Calculated properties

Crystal; Symmetry; Functional; Remark; Result
Sr2Ni4Si3; #119; PET-OMat-S (machine-learned potential); -; "elastic constant C44 39.75 GPa; Poisson's ratio (Hill average) 0.316; longitudinal speed of sound in a polycrystal 5.111 km/s; transverse speed of sound in a polycrystal 2.649 km/s; elastic Debye temperature 338.5 K"
V3In; #123; MACE-MPA-0 (machine-learned potential); -; "elastic constant C44 53.25 GPa; Poisson's ratio (Hill average) 0.334; longitudinal speed of sound in a polycrystal 5.340 km/s; transverse speed of sound in a polycrystal 2.665 km/s; elastic Debye temperature 358.1 K"
Ni2AuIn2; #156; PET-OMat-S (machine-learned potential); -; "elastic constant C44 30.36 GPa; Poisson's ratio (Hill average) 0.359; longitudinal speed of sound in a polycrystal 3.785 km/s; transverse speed of sound in a polycrystal 1.775 km/s; elastic Debye temperature 229.4 K"
Zr2Ti4TaMoGe4; #107; PET-OMAD-S (machine-learned potential); -; "elastic constant C44 63.24 GPa; Poisson's ratio (Hill average) 0.340; longitudinal speed of sound in a polycrystal 5.217 km/s; transverse speed of sound in a polycrystal 2.570 km/s; elastic Debye temperature 337.6 K"
Sc2In3AlN6; #156; PET-MAD-S 1.6 (machine-learned potential); -; "elastic constant C44 111.3 GPa; Poisson's ratio (Hill average) 0.252; longitudinal speed of sound in a polycrystal 7.463 km/s; transverse speed of sound in a polycrystal 4.296 km/s; elastic Debye temperature 631.1 K"
TaTi2Si3C6; #156; PET-OMat-S (machine-learned potential); -; "elastic constant C44 43.85 GPa; Poisson's ratio (Hill average) 0.313; longitudinal speed of sound in a polycrystal 7.519 km/s; transverse speed of sound in a polycrystal 3.920 km/s; elastic Debye temperature 568.6 K"
Fe3Co3Ni4; #156; EAM (force field); -; "elastic constant C44 43.78 GPa; Poisson's ratio (Hill average) 0.341; longitudinal speed of sound in a polycrystal 5.054 km/s; transverse speed of sound in a polycrystal 2.481 km/s; elastic Debye temperature 370.6 K"
Rb2CaCl2Br2; I4/mmm; SevenNet-l3i5 (machine-learned potential); -; "elastic constant C44 5.06 GPa; Poisson's ratio (Hill average) 0.298; longitudinal speed of sound in a polycrystal 3.107 km/s; transverse speed of sound in a polycrystal 1.667 km/s; elastic Debye temperature 166.9 K"
Ag5Al2; #139; PET-OMat-S (machine-learned potential); -; "elastic constant C44 52.74 GPa; Poisson's ratio (Hill average) 0.401"
BaAl2HfO6; #148; MACE-MPA-0+D3(BJ) (machine-learned potential); -; "elastic constant C44 21.49 GPa; Poisson's ratio (Hill average) 0.308; longitudinal speed of sound in a polycrystal 5.571 km/s; transverse speed of sound in a polycrystal 2.937 km/s; elastic Debye temperature 401.2 K"
HfZr4Zn5; #123; PET-OMat-S (machine-learned potential); -; "elastic constant C44 67.55 GPa; Poisson's ratio (Hill average) 0.337; longitudinal speed of sound in a polycrystal 4.503 km/s; transverse speed of sound in a polycrystal 2.234 km/s; elastic Debye temperature 282.3 K"
Hf4CdC3; #194; PET-OMAD-S (machine-learned potential); -; "elastic constant C44 67.09 GPa; Poisson's ratio (Hill average) 0.250; longitudinal speed of sound in a polycrystal 4.599 km/s; transverse speed of sound in a polycrystal 2.655 km/s; elastic Debye temperature 357.8 K"
Sn4CGe3; #156; r2SCAN; -; "elastic constant C44 28.66 GPa; Poisson's ratio (Hill average) 0.280; Vickers hardness (empirical estimate) 4.707 GPa; longitudinal speed of sound in a polycrystal 4.207 km/s; transverse speed of sound in a polycrystal 2.327 km/s; elastic Debye temperature 262.6 K"
Ta5Ni; #123; MACE-MPA-0 (machine-learned potential); -; "elastic constant C44 45.28 GPa; Poisson's ratio (Hill average) 0.397; longitudinal speed of sound in a polycrystal 4.114 km/s; transverse speed of sound in a polycrystal 1.701 km/s; elastic Debye temperature 222.7 K"
Sc3MoCo4; #123; SevenNet-0 (machine-learned potential); -; "elastic constant C44 34.70 GPa; Poisson's ratio (Hill average) 0.423; longitudinal speed of sound in a polycrystal 5.109 km/s; transverse speed of sound in a polycrystal 1.869 km/s; elastic Debye temperature 257.1 K"
Ba2Pt2Pd2P3; I-4m2; PET-MAD-S 1.6 (machine-learned potential); -; "elastic constant C44 42.16 GPa; Poisson's ratio (Hill average) 0.318; longitudinal speed of sound in a polycrystal 4.260 km/s; transverse speed of sound in a polycrystal 2.199 km/s; elastic Debye temperature 268.6 K"
Sr4Sn3O10; #139; rigid-ion Morse (force field); -; "elastic constant C44 60.50 GPa; Poisson's ratio (Hill average) 0.267; longitudinal speed of sound in a polycrystal 6.197 km/s; transverse speed of sound in a polycrystal 3.496 km/s; elastic Debye temperature 479.1 K"
SrPdPb3; I4mm; PET-OMat-S (machine-learned potential); -; "elastic constant C44 2.66 GPa; Poisson's ratio (Hill average) 0.431"
Heusler TiRu2Ga; #225; PBEsol; -; "elastic constant C44 112.6 GPa; Poisson's ratio (Hill average) 0.318; longitudinal speed of sound in a polycrystal 6.151 km/s; transverse speed of sound in a polycrystal 3.180 km/s; elastic Debye temperature 443.0 K"
Zr2BiN; #194; SevenNet-0 (machine-learned potential); doubtful: it relaxed to a cell whose proportions differ from the given one's by over 8%; "elastic constant C44 33.05 GPa; Poisson's ratio (Hill average) 0.382; longitudinal speed of sound in a polycrystal 4.332 km/s; transverse speed of sound in a polycrystal 1.891 km/s; elastic Debye temperature 240.7 K"
Hf2NbGe2; #127; PET-OMat-S (machine-learned potential); -; "elastic constant C44 103.0 GPa; Poisson's ratio (Hill average) 0.253; longitudinal speed of sound in a polycrystal 5.005 km/s; transverse speed of sound in a polycrystal 2.880 km/s; elastic Debye temperature 361.8 K"
CdY; #221; optB88-vdW; -; "elastic constant C44 41.64 GPa; Poisson's ratio (Hill average) 0.307; longitudinal speed of sound in a polycrystal 3.892 km/s; transverse speed of sound in a polycrystal 2.054 km/s; elastic Debye temperature 230.3 K"
cesium hexafluororhenate(IV); #164; PBEsol; -; "elastic constant C44 10.80 GPa; largest spin moment on one atom 2.326 μB; Poisson's ratio (Hill average) 0.299; longitudinal speed of sound in a polycrystal 2.627 km/s; transverse speed of sound in a polycrystal 1.407 km/s; elastic Debye temperature 176.6 K"
MgFe2TaO6; R3; CHGNet 0.3.0 (machine-learned potential); not the ground state; "elastic constant C44 37.92 GPa; Poisson's ratio (Hill average) 0.345; longitudinal speed of sound in a polycrystal 5.416 km/s; transverse speed of sound in a polycrystal 2.635 km/s; elastic Debye temperature 394.0 K"
MnNi6Zn; #187; MACE-MPA-0 (machine-learned potential); -; "elastic constant C44 52.97 GPa; Poisson's ratio (Hill average) 0.327; longitudinal speed of sound in a polycrystal 5.439 km/s; transverse speed of sound in a polycrystal 2.759 km/s; elastic Debye temperature 408.5 K"
FeCu3Ni3; R3m; PET-OMat-S (machine-learned potential); -; "elastic constant C44 58.49 GPa; Poisson's ratio (Hill average) 0.320; longitudinal speed of sound in a polycrystal 5.348 km/s; transverse speed of sound in a polycrystal 2.754 km/s; elastic Debye temperature 409.4 K"
ScCuZnAl; F-43m; HSE06; -; "elastic constant C44 74.45 GPa; Poisson's ratio (Hill average) 0.273; longitudinal speed of sound in a polycrystal 5.598 km/s; transverse speed of sound in a polycrystal 3.127 km/s; elastic Debye temperature 414.6 K"
Sr2CuO2I; #166; SevenNet-l3i5 (machine-learned potential); -; "elastic constant C44 16.07 GPa; Poisson's ratio (Hill average) 0.321; longitudinal speed of sound in a polycrystal 4.002 km/s; transverse speed of sound in a polycrystal 2.055 km/s; elastic Debye temperature 235.6 K"
Sb4Te3; #166; SevenNet-l3i5 (machine-learned potential); -; "elastic constant C44 19.71 GPa; Poisson's ratio (Hill average) 0.302; longitudinal speed of sound in a polycrystal 2.884 km/s; transverse speed of sound in a polycrystal 1.537 km/s; elastic Debye temperature 159.1 K"
CoPtCuAl5; #99; PET-OMat-S (machine-learned potential); -; "elastic constant C44 29.70 GPa; Poisson's ratio (Hill average) 0.377; longitudinal speed of sound in a polycrystal 4.920 km/s; transverse speed of sound in a polycrystal 2.188 km/s; elastic Debye temperature 304.6 K"
lithium aluminum diselenide; #122; MACE-MPA-0 (machine-learned potential); -; "elastic constant C44 30.20 GPa; Poisson's ratio (Hill average) 0.276; longitudinal speed of sound in a polycrystal 4.192 km/s; transverse speed of sound in a polycrystal 2.333 km/s; elastic Debye temperature 269.2 K"
Pt5NiCu4; #123; EAM (force field); -; "elastic constant C44 83.03 GPa; Poisson's ratio (Hill average) 0.376; longitudinal speed of sound in a polycrystal 4.007 km/s; transverse speed of sound in a polycrystal 1.784 km/s; elastic Debye temperature 256.6 K"